Simulation summary

AgICl6 (Fm-3m) was studied in DFT (r2SCAN) (remark: doubtful: the gap is so narrow that the bands may be inverted), where its hole effective mass (harmonic mean over directions) equals 0.266 m_0. ZrAs2O6F2 (P-3m1) was studied in DFT-PBEsol (remark: doubtful), where its hole effective mass (harmonic mean over directions) equals 2.271 m_0. AgZn2AlS4 (I-42m) was studied in DFT-PBEsol, where its hole effective mass (harmonic mean over directions) equals 0.531 m_0, its arithmetic mean of the Voigt and Reuss shear moduli equals 28.06 GPa, its modulus of elasticity (Hill average) equals 75.08 GPa, its elastic stiffness constant C11 equals 100.5 GPa and its elastic stiffness constant C12 equals 65.21 GPa. Within DFT (r2SCAN), La2Sc3In2N7 (R3m) is found to have a hole effective mass (harmonic mean over directions) of 0.774 m_0. Ge3Si4C7 (R3m) was studied in DFT-PBEsol, where its hole effective mass (harmonic mean over directions) equals 0.575 m_0, its arithmetic mean of the Voigt and Reuss shear moduli equals 169.5 GPa, its modulus of elasticity (Hill average) equals 399.1 GPa, its elastic stiffness constant C11 equals 453.3 GPa and its elastic stiffness constant C12 equals 107.5 GPa. CsNa2ScCl6 (R3) was studied in DFT (LDA), where its hole effective mass (harmonic mean over directions) equals 2.460 m_0. YBr2Cl (P1) was studied in HLE17, where its hole effective mass (harmonic mean over directions) equals 1.909 m_0. Ca3Sn2GeTe6 (P1) was studied in DFT-PBEsol (remark: doubtful), where its hole effective mass (harmonic mean over directions) equals 0.088 m_0. Within hybrid DFT (HSE06), ordered Zn0.2Hg0.8Se (I-4) (remark: doubtful: the gap is so narrow that the bands may be inverted) is found to have a hole effective mass (harmonic mean over directions) of 0.060 m_0. GaScInN3 (Imm2) was studied in r2SCAN+rVV10, where its hole effective mass (harmonic mean over directions) equals 0.479 m_0. YSc2InN4 (I4/mmm) was studied in DFT-PBEsol (remark: doubtful), where its hole effective mass (harmonic mean over directions) equals 0.435 m_0. Within DFT-PBEsol, BeZn4S5 (R3m) is found to have a hole effective mass (harmonic mean over directions) of 0.417 m_0, an arithmetic mean of the Voigt and Reuss shear moduli of 37.48 GPa, a modulus of elasticity (Hill average) of 97.52 GPa, an elastic stiffness constant C11 of 136.8 GPa and an elastic stiffness constant C12 of 55.68 GPa.